Calculated properties

## tetragonal (P4mm) BaTiO₃(001) sandwiched between SrO-terminated SrRuO₃(001) electrodes under short-circuit conditions, 17 cation planes thick, ending in TiO2, cubic perovskite SrRuO3 strained to fit the film, abrupt single-domain model, with Zr in place of all the outermost cations at its top interface, polarized away from the top interface
PBEsol on r²SCAN+rVV10 geometries results
remark: not checked against measurements; a band edge is near the Fermi level in r2SCAN+rVV10, so carriers may spill into the film
change in the top electron barrier on going from the stoichiometric to the off-stoichiometric interface: -0.21 eV

## capacitor at V = 0 (film: wurtzite Al₀.₆₇Sc₀.₃₃N (0001), both electrodes: TiN (111) with Ti termination), 8 cation planes thick, ordered alloy with zigzag chains of the rarer cation, rock-salt TiN strained to fit the film, abrupt single-domain model, with 1 N added for each outermost cation at its top interface, polarized toward the top interface
LDA on r²SCAN+rVV10 geometries results
remark: not checked against measurements; the electrode is strained by up to 5.6%
change in the top electron barrier on going from the stoichiometric to the off-stoichiometric interface: 0.25 eV

## a shorted capacitor of polar (Pca21) Hf0.5Zr0.5O2 (001) between Mo(110) electrodes, 8 cation planes thick, ordered alloy, bcc Mo strained to fit the film, abrupt single-domain model, polarization counted from cubic fluorite, with 1/6 O added for each outermost cation at its top interface, polarized toward the top interface
RPBE on r²SCAN+rVV10 geometries results
remark: not checked against measurements
change in the top electron barrier on going from the stoichiometric to the off-stoichiometric interface: 0.13 eV

## a shorted capacitor of polar (Pca21) Hf0.5Zr0.5O2 (111) between Ru(0001) electrodes, 6 cation planes thick, ordered alloy, hcp Ru strained to fit the film, abrupt single-domain model, polarization counted from cubic fluorite, with 1 O removed for each outermost cation at its top interface, polarized toward the top interface
r²SCAN+rVV10 results
remark: not checked against measurements
change in the top electron barrier on going from the stoichiometric to the off-stoichiometric interface: -0.60 eV

## W/o-Hf₀.₅Zr₀.₅O₂/W stack in short circuit ((001)-oriented Pca2_1 film, (110)-oriented metal), 8 cation planes thick, ordered alloy, bcc W strained to fit the film, abrupt single-domain model, polarization counted from cubic fluorite, with 1/6 O removed for each outermost cation at its top interface, polarized away from the top interface
LDA on r²SCAN+rVV10 geometries results
remark: not checked against measurements
change in the top electron barrier on going from the stoichiometric to the off-stoichiometric interface: -0.06 eV

## wurtzite Al₀.₆₇Sc₀.₃₃N(0001) film sandwiched between two Pt(111) electrodes under short-circuit boundary conditions, 8 cation planes thick, ordered alloy with zigzag chains of the rarer cation, fcc Pt strained to fit the film, abrupt single-domain model, with 1/3 H added for each outermost cation at its top interface, polarized away from the top interface
PBEsol on r²SCAN+rVV10 geometries results
remark: not checked against measurements
change in the top electron barrier on going from the stoichiometric to the off-stoichiometric interface: 0.16 eV

## orthorhombic (Pca2_1) Hf₀.₅Zr₀.₅O₂(001) ferroelectric capacitor with Ti-terminated TiN(111) electrodes at zero bias, 8 cation layers thick, ordered alloy, rock-salt TiN strained to match the film, abrupt interfaces, single domain, polarization referenced to cubic fluorite, 1/2 extra O per outermost cation at the top interface, polarization pointing away from that interface
TASK on r²SCAN+rVV10 geometries results
remark: not checked against measurements; the film became distorted at an interface; the reference film became distorted at an interface
change in the top electron barrier on going from the stoichiometric to the off-stoichiometric interface: -0.26 eV

## a shorted capacitor of wurtzite Al0.67Sc0.33N (0001) between Al(111) electrodes, 8 cation planes thick, ordered alloy with zigzag chains of the rarer cation, fcc Al strained to fit the film, abrupt single-domain model, with 1 N added for each outermost cation at its top interface, polarized toward the top interface
PBEsol on r²SCAN+rVV10 geometries results
remark: not checked against measurements; an electrode reconstructed; a band edge is near the Fermi level in r2SCAN+rVV10, so carriers may spill into the film; an electrode reconstructed in the reference capacitor
change in the top electron barrier on going from the stoichiometric to the off-stoichiometric interface: -0.98 eV